First-principles data

Formula, System, Functional, Remark, Quadrupole coupling C_Q of ⁶⁷Zn [MHz], Field-gradient asymmetry η
non-crystalline InGaZnO4 formed by cooling at 3 kelvin per picosecond, "Zn atom (bonded to 4 O at 1.90 to 2.13 Å), pristine, quenched model 5", r²SCAN, such values missed their lab check; a learned potential made the glass, -30.1, 0.47